Crystal; Symmetry; System; Theory; Remark; top zone-centre optical mode [cm-1]
TiN; -; -; PET-MAD-S 1.6 (machine-learned potential); without LO-TO splitting; 535
Hg5S3Se2; I-4m2; -; PET-OMat-S (machine-learned potential); without LO-TO splitting; 240
InAlNSb; R3m; -; PET-MAD-S 1.6 (machine-learned potential); without LO-TO splitting; 683
AlRu; Pm-3m; on the lattice of AlNi; MACE-MPA-0 (machine-learned potential); without LO-TO splitting; 396